Compound	Space group	System	Method	Remark	Result
monoclinic Ge2ZrF8	C2/m, monoclinic	chlorine at the fluorine position (site 3 of 3), 1 in 32	LDA	doubtful: it includes the strain energy of another functional's geometry	substitution energy 2.38 eV
TiIrAl5	P4/mmm	neutral Ti-on-Al antisite (11-fold site), 28-atom cell, from the pure elements	PET-MAD-S 1.6 (machine-learned potential)	-	formation energy 0.15 eV